{"formula": "CrNaF6", "sg": "Fm-3m", "case": "Ca replacing Na, 1/4 substitution", "xc": "BLYP", "spin polarisation near the Fermi level [%]": 99.90, "total magnetic moment per cell [μB]": 5, "max. atomic spin moment ms [μB]": 1.225}
{"formula": "Co2GeO4", "sg": "Fd-3m", "expt.": "ordered moment 3.2 μB (spinel, for Co, neutron diffraction)", "xc": "r²SCAN", "electronic DOS in a window of about ±0.4 eV centered on the Fermi energy [states/eV per atom]": 0.524, "spin polarisation near the Fermi level [%]": -100, "max. atomic spin moment ms [μB]": 2.666}
{"formula": "TaNbNi2Al4", "sg": "Cm", "case": "(010) surface, 9.4 Å film", "xc": "r²SCAN", "electronic DOS in a window of about ±0.2 eV centered on the Fermi energy [states/eV per atom]": 0.677}
{"formula": "AgMg2F5", "sg": "Cmcm", "case": "Br replacing F (site 3 of 3), 1/30 substitution", "xc": "LC-ωPBE", "calculated widest band gap in the vicinity of the Fermi level [eV]": 9.498, "calculated energy separation between the highest filled and lowest empty states [eV]": 9.498}